aqueous [Cd(C2H7O7P2)(H2O)4]⁺, octahedral, singlet, ligand bound by 1 alcohol OH and 1 phosphoryl O, protonated at coordinated alcohol O and phosphoryl O ×3; ligand, in any protonation state: 1-hydroxyethane-1,1-diphosphonate / B3LYP-D4/C-PCM with no outer waters / largest harmonic vibrational wave number ν̃: 3824 cm⁻¹
aqueous species Au(C10H13N2O8)(OH)³⁻, linear, singlet, ligand bound by 1 carboxyl O, protonated at amine N; ligand, in any protonation state: ethylenediaminetetraacetate / B3LYP-D4/C-PCM with no outer waters / largest harmonic vibrational wave number ν̃: 3785 cm⁻¹
[Sn(C5H7O2)(OH)(H2O)] in aqueous solution, distorted seesaw, singlet, ligand bound by 2 carbonyl O; ligand, in any protonation state: acetylacetonate / B3LYP-D4/C-PCM with no outer waters / largest harmonic vibrational wave number ν̃: 3826 cm⁻¹
[Fe(C2H4NO2)3] in aqueous solution, distorted octahedral, sextet, ligand bound by 3 amine N and 3 carboxyl O; ligand, in any protonation state: glycinate / B3LYP-D4/C-PCM with no outer waters / largest harmonic vibrational wave number ν̃: 3550 cm⁻¹